{"formula": "the reaction Rh(MeCp)(chd)* → Rh(cyclo[C(CH2)CHCHCHCH])(chd)* + H* on Rh(100)", "case": "chd: 1,3-cyclohexadiene", "xc": "RPBE//rev-vdW-DF2", "remark": "this method puts whole depositions too far uphill; an adsorbed state has a lower form, perhaps behind a barrier; an adsorbate's ring lies on the surface, and has nearly left its metal", "reaction energy for separately adsorbed reactants and products [eV]": -1.87}
{"formula": "α-aluminum oxide", "sg": "R-3c", "case": "Si–vacancy complex (SiAl–VAl), charge -1, spin 1/2, about C1 symmetry, nucleus: Si with 6 O at 1.75 to 1.88 Å, part of the defect, 7.92 Å from the atom with the most spin", "xc": "PBEsol on HSE06 geometries", "remark": "the isotropic part lacks core polarization", "²⁹Si isotropic hf coupling (Axx + Ayy + Azz)/3 [MHz]": 0.39, "axial spin-dipolar term b of the ²⁹Si A-tensor (A∥ = a_iso + 2b) [MHz]": -0.08}
{"formula": "reaction Al(CH3CH(CH2)CH3)3* → Al(CH3CH(CH2)CH3)2* + CH3CH(CH2)CH3* on Al-terminated θ-CuAl2(001) precovered with 2.7 (Cp) per nm²", "case": "simulation cell of 1.83 nm² in the surface plane", "xc": "harmonic transition-state theory on RPBE//rev-vdW-DF2", "remark": "the barrier may be too high, as the path starts above the reactants' lowest state; a lower path, on which other bonds change too, may exist; may be too fast, as any rise to the separated fragments isn't counted", "log10 of the probability of reaction per impinging gas molecule at 300 °C, provided the layer does not block it": -31.9}
{"formula": "non-crystalline In–Ga–Zn oxide with [In]:[Ga]:[Zn] = 3:2:1", "case": "O atom (bonded to 3 In and 1 Zn; 2.79 Å from the defect) at an O vacancy (charge 0; the missing O was bonded to 1 Ga and 3 Zn; nearest metals Zn at 1.6 Å, Ga at 1.7 Å, Zn at 2.3 Å, Zn at 2.5 Å and In at 3.2 Å)", "xc": "LAK on r²SCAN geometries", "remark": "such values missed their lab check; a learned potential made the glass", "¹⁷O C_Q [MHz]": -2.57}
{"formula": "bare Cu(111) slab", "case": "C atom (bonded to 3 H and C) of intact adsorbed BuPO3H2, surface coverage 0.67 nm⁻²", "xc": "r²SCAN ΔSCF on r²SCAN+rVV10 geometries", "remark": "not checked against measurements", "core-level C 1s binding-energy shift (relative to C bonded to 3 H and C in gaseous BuPO3H2, after adding the adsorbate-free surface's work function) [eV]": -1.25, "initial-state part of the C 1s shift (relative to C bonded to 3 H and C in gaseous BuPO3H2, after adding the adsorbate-free surface's work function) [eV]": 0.53, "final-state (screening) part of the C 1s shift (relative to C bonded to 3 H and C in gaseous BuPO3H2, after adding the adsorbate-free surface's work function) [eV]": -1.78}
{"formula": "(0001) surface of α-quartz (SiO2) with 9.7 geminal silanol groups per nm²", "case": "Cl atom (bonded to In; one of 3 alike) of intact adsorbed InCl3, surface coverage 0.70 nm⁻²", "xc": "HSE06 ΔSCF on r²SCAN+rVV10 geometries", "remark": "its lab check passed, but had no case like this", "Cl 2p3/2 binding energy (referenced to the vacuum level of the adsorbate-free surface, calibrated to one measured line) [eV]": 204.53}
{"formula": "a-InGaO (In:Ga = 2:1)", "case": "O atom (bonded to 2 In and 2 Ga; to 2 In and 1 Ga without the defect; 2.57 Å from the defect) at an O vacancy holding one H (charge -1; as H on metal; the missing O was bonded to 2 In and 2 Ga; nearest metals In at 1.6 Å, In at 2.0 Å, Ga at 2.2 Å, Ga at 3.0 Å and Ga at 3.3 Å)", "xc": "r²SCAN", "remark": "such values missed their lab check; a learned potential made the glass; it may ionize in a larger cell; metals trap two of the electrons, and in HSE06 such forms are almost never as stable as charge +1; includes a lasting rearrangement of the glass", "¹⁷O C_Q [MHz]": 2.76, "EFG tensor asymmetry": 0.36}
{"formula": "amorphous In-Ga oxide (In:Ga = 1:1)", "case": "O atom (bonded to 3 Ga; 2.64 Å from the defect) at an O vacancy holding one H (charge +1; as H on metal; the missing O was bonded to 1 In and 2 Ga; nearest metals Ga at 1.6 Å, In at 2.1 Å, Ga at 2.1 Å, In at 3.5 Å and Ga at 3.7 Å)", "xc": "HSE06 on r²SCAN geometries", "remark": "such values missed their lab check; a learned potential made the glass; the sign means little, as η is near 1", "¹⁷O C_Q [MHz]": -4.99}
{"formula": "molybdenum disulphide", "case": "Mo PKA, 2H phase, S coordination 6, 150 atoms, 0 K, r2SCAN+rVV10 a and c, Miller-Bravais recoil direction [-1 0.5 0.5 0.29], 24° from the nearest bond, impact parameter 1.0 Å relative to the S atom 2.2 Å ahead, one trajectory, recoil energy 20.6 eV", "xc": "r²SCAN molecular dynamics", "number of surviving Mo vacancies": 1, "number of surviving S vacancies": 0.00, "number of surviving interstitials, off-site atoms and antisites": 1, "like-atom replacement count": 0.00, "final distance of the primary recoil atom from its original lattice site [Å]": 3.1}
{"formula": "third transition state along the aqueous HF2⁻ etching pathway of silicon, modeled as Si-Si bond cleavage in the SiF3-SiH2F cluster", "case": "3 further explicit waters, etchant at 1 mol/L, associative path; at this point: Si-F forms and H transfer", "xc": "B3LYP-D4/C-PCM", "interatomic distance r(Si-Si) for the bond to the departing group [Å]": 2.328, "magnitude of the imaginary wavenumber [1/cm]": 122, "length of the partially formed Si-F bond [Å]": 2.366, "angle θ between the incipient bond and the bond to the leaving group (LG) [°]": 66}
{"formula": "Ta(CH3)3Cl2* + Al* → Ta(CH3)3Cl* + AlCl* at the Al-terminated (110) facet of Al3Ta with 17.2 Al per nm² already preadsorbed", "case": "simulation cell of 1.4 nm² in the surface plane", "xc": "r²SCAN+rVV10//rev-vdW-DF2", "remark": "the same calculation in rev-vdW-DF2 missed its lab check on clean surfaces' barriers; a lower path, on which other bonds change too, may exist", "energy barrier measured from the isolated adsorbed reactants [eV]": 0.44}
{"formula": "MgZnO2 (Pmc21) with Al on 6.25% of the Zn sites (1.3×10²¹ cm⁻³)", "case": "ordered alloy, periodic array of neutral dopants, at the undoped r2SCAN lattice, no spin-orbit coupling", "xc": "LAK on r²SCAN geometries", "remark": "not checked against measurements", "Fermi level position above the CBM [eV]": 1.077}
{"formula": "I/WSi2(112) (tetragonal, Si termination, Br precoverage 6.4 nm⁻²)", "case": "simulation cell of 1.24 nm² in the surface plane", "xc": "rev-vdW-DF2", "remark": "the surface itself rearranges; the layer rearranges into a higher form than its reference, and a lower one may exist; the layer has a lower arrangement that the search missed", "net Bader charge of the adsorbate [e]": -0.39, "work-function difference between the surface with and without the adsorbate [eV]": -0.17, "ω_max of the adsorbate (harmonic) [1/cm]": 145}
{"formula": "monoclinic zirconium dioxide", "case": "C–Nb complex (CO–NbZr), charge -2, spin 1/2, on the O site with 4 Zr at a mean 2.21 Å, about C1 symmetry, nucleus: Zr with 6 O at 2.08 to 2.30 Å and 1 C at 2.15 Å, 3.3 Å from the atom with the most spin", "xc": "r²SCAN on HSE06 geometries", "remark": "not checked against measurements; the sign means little, as η is near 1", "quadrupolar coupling constant of ⁹¹Zr [MHz]": -20.1}
{"formula": "Zn-precovered Ru(0001) (15.7 Zn per nm²) with adsorbed RuF5", "case": "simulation cell of 1.02 nm² in the surface plane", "xc": "rev-vdW-DF2", "remark": "an adsorbed state may be short-lived; it may split as it lands", "net Bader charge of the adsorbate [e]": -1.84, "work-function difference between the surface with and without the adsorbate [eV]": 1.13, "ω_max of the adsorbate (harmonic) [1/cm]": 617}
{"formula": "gaseous TiH3", "case": "name: titanium trihydride", "xc": "PBE0-D3(BJ)//ωB97X-D3(BJ)", "EA_adiab [eV]": 1.19}
{"formula": "HfSiO4", "sg": "I41/amd", "case": "interstitial Mn", "xc": "DD-RSH-CAM", "d_min(Mn–O), q = -3 [Å]": 2.02}
{"formula": "restructured C54 TiSi2(001) with 3.8 Br nm⁻² adsorbed on the initially bare surface", "case": "removal of one surface atom as TiBr(g), lateral cell area of 1.57 nm²", "xc": "RPBE//r²SCAN+rVV10", "remark": "not checked against measurements; a rebuilt layer, which a real surface needn't reach; an upper bound", "lowest removal energy found among the sites, with any ligands supplied by the surface [eV]": 5.26}
{"formula": "amorphous In-Zn oxide (In:Zn = 1:1)", "case": "O atom (bonded to 3 In and 1 Zn; 2.97 Å from the defect) at an O vacancy holding one H (charge +1; as H on metal; the missing O was bonded to 3 In; nearest metals In at 1.9 Å, In at 2.3 Å, In at 2.6 Å, Zn at 3.3 Å and Zn at 3.3 Å)", "xc": "r²SCAN", "remark": "not checked against measurements; a learned potential made the glass; includes a lasting rearrangement of the glass; without the cell's charged background, about 0.2 eV higher per unit of positive charge; with the core hole its sign may differ", "ΔEB(O 1s, initial state) with respect to the pristine-film O average [eV]": -0.01, "O 1s binding energy shift in the initial-state approximation, relative to the same atom without the defect [eV]": -0.09}
{"formula": "titanium", "sg": "P63/mmc", "case": "substitutional Zn on the Ti site at the maximum of the generalized stacking fault energy (GSFE) curve for 1/3[-12-10] slip on the (10-10) plane", "xc": "RPBE on r²SCAN geometries", "remark": "not checked against measurements", "E_seg at the site nearest the fault plane, negative for binding [eV]": 0.215, "segregation energy at the lowest-energy site near the fault (negative = bound) [eV]": -0.146}
{"formula": "amorphous Ga-Zn oxide (Ga:Zn = 5:1)", "case": "O atom (neighbours Ga at 1.87 Å (which has 5 O), Ga at 1.89 Å (6 O), Ga at 1.99 Å (4 O); 3.58 Å from the defect) at interstitial H (charge -1; as H on metal; nearest metals Ga at 1.6 Å, Zn at 2.0 Å, Ga at 3.1 Å, Zn at 3.1 Å and Zn at 3.2 Å)", "xc": "LAK ΔSCF on r²SCAN geometries", "remark": "not checked against measurements; a learned potential made the glass; usually not the lowest form at this charge; includes a lasting rearrangement of the glass; without the cell's charged background, about 0.2 eV higher per unit of positive charge", "O 1s BE shift vs. mean O BE of the defect-free film [eV]": -0.71}
{"formula": "gaseous CF3NF2", "case": "name: pentafluoromethylamine", "xc": "binary-encounter-Bethe (BEB) theory on G0W0 levels//ωB97X-D3(BJ)", "remark": "not checked against measurements", "electron impact energy at maximum σ_ion [eV]": 120}
{"formula": "zircon (ZrSiO4)", "case": "Y–H complex (Y_Zr–H_i), charge -1, spin 1/2, about C1 symmetry, nucleus: H with 1 O at 0.98 Å and 1 Zr at 2.55 Å, part of the defect, 2.55 Å from the atom with the most spin", "xc": "DD-PBE0 on HSE06 geometries", "remark": "this charge is never the stable one", "¹H Fermi contact coupling [MHz]": 6.82, "¹H anisotropic hyperfine constant b (A∥ = a + 2b) [MHz]": 4.68, "net spin within the atom's Voronoi cell [electrons]": 0.019}
{"formula": "fluorinated bixbyite Y2O3(111) surface (3.1 bridging F/nm²)", "case": "C atom (in C2H3O2; bonded to 3 H and C) of reacted acetic acid (split into C2H3O2 (on Y) and H (on O)), surface coverage 0.52 nm⁻²", "xc": "PBEsol ΔSCF on r²SCAN+rVV10 geometries", "remark": "its lab check passed, but had no case like this; other products may be lower", "C 1s binding energy (referenced to the vacuum level of the adsorbate-free surface, calibrated to one measured line) [eV]": 290.38}